First-principles data

Substitutional F on the O site complexed with substitutional N on the O site in C-type scandium sesquioxide (minimum-energy configuration at every charge state) was studied in DFT (r2SCAN) (remark: the supercell may bias an open shell's anisotropy; not checked against measurements), where its minimum dE_f/dε over defect orientations for biaxial tensile strain in the (001) plane, q = +1, E<sub>F</sub> at the VBM equals -62 meV/%, its upper bound over defect orientations of the formation energy change per unit tensile biaxial strain in the (001) plane, charge +1, Fermi level at VBM equals -17 meV/%, its rate of change of the formation energy with uniaxial-stress tensile strain along [110], q = +1, Fermi energy at the valence band edge, lowest value over orientations equals -36 meV/% and its maximum strain derivative of the defect formation energy over orientations, uniaxial tension along [110], charge state +1, Fermi level at the VBM equals 1 meV/%. Within DFT (r2SCAN), rock salt ZnO with Si on 4.17% of the cation sites and compensating vacancies on 4.17% of the cation sites (stress-free, one quasi-random Zn44Si2O48 cell) (remark: the same calculation in r2SCAN+rVV10 missed its lab check) is found to have a total energy difference with respect to the wurtzite phase of 165.3 meV per formula unit.